{"formula": "cubic TiVMoRu", "sg": "#216", "xc": "DFT-PBEsol", "remark": "without LO-TO splitting", "highest zone-center phonon frequency [cm-1]": 285}
{"formula": "SrLaRh2N2", "sg": "P-4m2", "xc": "PET-OMat-S (machine-learned potential)", "elastic constant C44 [GPa]": 30.37, "Poisson's ratio (Hill average)": 0.316, "longitudinal speed of sound in a polycrystal [km/s]": 4.846, "transverse speed of sound in a polycrystal [km/s]": 2.514, "elastic Debye temperature [K]": 317.1}
{"formula": "monoclinic NaLiBF₅", "sg": "#15", "xc": "DFT (r2SCAN)", "formation energy [eV/atom]": -3.1}
{"formula": "monoclinic Ba₂N₂F", "sg": "#15", "case": "biaxial ε_∥ = +2%, (001) plane", "xc": "PET-MAD-S 1.6 (machine-learned potential)", "remark": "without LO-TO splitting", "highest zone-center phonon frequency [cm-1]": 1293}